Simulation summary

hexagonal calcium zinc oxysulfide (CaZnOS) (P6_3mc, no. 186), at 300 K by DFT (r2SCAN) => lattice thermal conductivity along the a axis 7.6 W/mK, phonon thermal conductivity along b 7.6 W/mK, κ_lat (c axis) 6.0 W/mK
trigonal AgPd2S3 (P-3m1, no. 164), at 600 K by DFT (r2SCAN) => lattice thermal conductivity along the a axis 1.1 W/mK, phonon thermal conductivity along b 1.1 W/mK, κ_lat (c axis) 0.41 W/mK